Simulation summary

Formula & Space group & Case & Method & Remark & Result \\
\hline
O vacancy near the amorphous Al$_2$O$_3$/amorphous SiO$_2$ interface & - & 0.6 Å from interface 1 in a-Al$_2$O$_3$, coordinated by 1 Al and 1 Si, E$_F$ at the a-Al$_2$O$_3$ VBM, chemical potential referenced to O$_2$ molecules & HISS & one site in one model; not checked against measurements & formation energy of the defect with charge q = +1 2.96 eV; formation energy of the defect with charge q = 0 5.70 eV \\
gas-phase ion-pair formation e⁻ + ZnEt(NEtMe) → Zn(NEtMe)⁻ + C2H5⁺ + e⁻ & - & - & B2GP-PLYP-D3(BJ)//ωB97X-D3(BJ) & not checked against measurements & minimum energy thermochemically required for the reaction at 0 K 9.72 eV \\
reaction Ru(acac)* → Ru* + acac* on Al-terminated RuAl(100) & - & acac: acetylacetonate & harmonic transition-state theory on rev-vdW-DF2 & this method missed its lab check on barriers; no saddle, and the path may rise further & decadic logarithm of the forward rate coefficient in s⁻¹ at 200 °C 8.6; decadic logarithm of the forward rate coefficient in s⁻¹ at 300 °C 9.3; decadic logarithm of the forward rate coefficient in s⁻¹ at 400 °C 9.8 \\
InGaZnO$_4$ in the amorphous phase & - & O atom (bonded to 3 In; 2.80 Å from the defect) at an O vacancy holding one H (charge +1; as H on metal; the missing O was bonded to 2 In and 1 Ga; nearest metals Ga at 1.9 Å, In at 2.1 Å, In at 2.7 Å, In at 3.5 Å and In at 3.6 Å) & HSE06 on r²SCAN geometries & such values missed their lab check; a learned potential made the glass & NQCC C_Q for ¹⁷O 5.56 MHz \\
anatase TiO2 with 2 Ga for Ti and 2 Cl for O in 8 formula units & - & lowest arrangement found, stress-free, space group P21, the ideal anatase cell's axes a ≤ b, single domain at 0 K and fixed strain & r²SCAN+rVV10 with PBEsol's Born charges and ε∞ & this method missed its lab check; the anatase cell is probably only metastable & large-signal permittivity along b over ±1 MV/cm 30.0; induced polarisation along the b axis at 1 MV/cm, in the stiffer sense 2.56 μC/cm²; charged energy density for a b-axis field of 1 MV/cm with the dielectrically stiffer polarity 1.26 J/cm³; change in polarization on applying 1 MV/cm along the softer of the ±b directions 2.57 μC/cm²; stored energy density at 1 MV/cm along the b axis for the softer field polarity 1.29 J/cm³ \\
[HfF(OH)$_2$(H$_2$O)$_4$]+ in water & - & pentagonal bipyramidal, S = 0 & B3LYP-D4/C-PCM with 12 explicit outer waters & - & mean length of the Hf–F bonds 2.033 Å; mean hafnium–oxygen distance for coordinated OH⁻ 2.071 Å; average hafnium–water bond length 2.255 Å; number of H-bonds donated to outer-shell waters 9; total number of HBs accepted from the outer solvating waters 4 \\
H-covered Si(001)-2×1 & - & band of the Ge-H stretch of GeH bonded to Ge and two Si (2 modes per cell) at the reacting site after the step H* + H* → H2(g) (with one atom from each of two neighbouring top atoms that aren't dimerised (GeH-H and GeH-H); each site atom also has an outer H), 2.4 nm² cell & r²SCAN+rVV10 & not checked against measurements; this method's intensities are noisy on Si and Ge, and weak ones by twofold or more; the product may have lower forms & surface-normal component of the infrared intensity per cell 53 km/mol \\
bare monoclinic WO3(001) & - & ordered monolayer of the sulfonic acid C8H18O3S (R-SO3H → RSO3* + H*, R = octyl, H* on a surface anion), 3.69 molecules per nm², 2 per cell & rev-vdW-DF2 & this kind of calculation missed its lab check & monolayer thickness d between the uppermost atoms of the uncoated substrate and of the molecules, neglecting H 8.3 Å \\
bare W(110) & - & C atom (in C3H9Si; bonded to 3 H and Si, and to W of the surface; one of 2 alike) of reacted SiMe3Cl (split into C3H9Si (on W) and Cl (on W)), coverage 0.88 per nm² & r²SCAN+rVV10 & other products may be lower & shortest C–H bond length 1.09 Å; longest C-H bond distance 1.13 Å; d_C-Si 1.91 Å; distance from adsorbate C to the bonded surface W atom 2.63 Å; height h above the top non-H atom of the adsorbate-free slab 2.7 Å \\
*WO$_2$Cl → *WOCl + *O on t-WSi$_2$(112) (tetragonal phase, Si-terminated) & - & - & harmonic transition-state theory on RPBE//rev-vdW-DF2 & the surface itself rearranges; the saddle has no imaginary mode on a rigid slab & log10 of the reverse rate constant in s⁻¹ at 300 °C, per site at unit coverages 2.7 \\
amorphous multicomponent oxide with In, Ga and Zn cations in a mole ratio of 4:1:1 & - & O atom (bonded to 4 In at 2.10 to 2.40 Å), sample 3, generated by quenching, no defect introduced & HSE06 on r²SCAN geometries & such values missed their lab check; a learned potential made the glass; the sign means little, as η is near 1 & NQCC C_Q for ¹⁷O -3.05 MHz \\
an isolated pair of neutral Ge and Re atoms & - & lowest electronic state found, head-on collision, by centre-of-mass energy & scalar-relativistic PBE0 & not checked against measurements & internuclear separation at closest approach for E = 300 eV 0.892 Å; internuclear separation at closest approach for E = 1000 eV 0.665 Å; internuclear separation at closest approach for E = 3000 eV 0.4918 Å \\
gas-phase reaction MoOF4 + Si(OOH)(OSiH3)3 → MoO(OOSi(OSiH3)3)F3 + HF & - & second reactant: a molecular model of a hydroperoxide; surface modeled: silica & ωB97M-V//ωB97X-D3(BJ) & not checked against measurements; the new group bends back onto the metal, which a surface may not allow & ΔH$_{rxn}$ at 298 K 5.7 kJ mol⁻¹; Δ$_r$G(100 °C, 1 bar) 29.0 kJ mol⁻¹; Δ$_r$G(200 °C, 1 bar) 35.0 kJ mol⁻¹; Δ$_r$G(300 °C, 1 bar) 40.9 kJ mol⁻¹; Δ$_r$G(400 °C, 1 bar) 46.6 kJ mol⁻¹ \\
amorphous In-Zn-O with In:Zn = 1:3 & - & O atom (bonded to 1 In and 2 Zn; to 1 In and 3 Zn without the defect; 3.03 Å from the defect) at an O vacancy holding one H (charge +1; as H on metal; the missing O was bonded to 1 In and 3 Zn; nearest metals Zn at 1.9 Å, Zn at 1.9 Å, Zn at 2.5 Å, In at 2.7 Å and In at 3.3 Å) & LAK on r²SCAN geometries & such values missed their lab check; a learned potential made the glass; the structure isn't a minimum in HSE06 & NQCC C_Q for ¹⁷O -4.66 MHz \\
decomposition of surface-bound BH$_2$Cl to surface-bound BH$_2$ and chlorine adatom on Cu(111) & - & - & harmonic transition-state theory on RPBE//rev-vdW-DF2 & - & decadic logarithm of the forward rate coefficient in s⁻¹ at 200 °C 9.1; decadic logarithm of the forward rate coefficient in s⁻¹ at 300 °C 9.7; decadic logarithm of the forward rate coefficient in s⁻¹ at 400 °C 10.2; log10 of the reverse rate constant in s⁻¹ at 300 °C, per site at unit coverages 10.5; log10 of the fraction of gas-phase collisions with the surface that lead to reaction at 300 °C -5.0 \\
C (carbon) & #227 & manganese on a lattice site, ground-state configuration in each charge state & HSE06 & - & shift of the defect formation energy on -1.5% hydrostatic volume change, q = +1, Fermi level pinned at the valence band maximum 396 meV; shift of the defect formation energy on +1.5% hydrostatic volume change, q = +1, Fermi level pinned at the valence band maximum -386 meV; change in defect formation energy at -2% biaxial strain in the (001) plane, most favorable orientation, charge state +1, Fermi level at the VBM 1052 meV; change in defect formation energy at +2% biaxial strain in the (001) plane, most favorable orientation, charge state +1, Fermi level at the VBM -668 meV; strain-induced shift in formation energy for the lowest-energy defect orientation, uniaxial stress along [110], -1% strain, q = +1, E$_F$ = E$_{VBM}$ 274 meV; strain-induced shift in formation energy for the lowest-energy defect orientation, uniaxial stress along [110], +1% strain, q = +1, E$_F$ = E$_{VBM}$ -169 meV \\